## Lu₅Ge₃ (space group P6₃/mcm)
DFT (PBEsol) results
V/N: 22.2 Å3/atom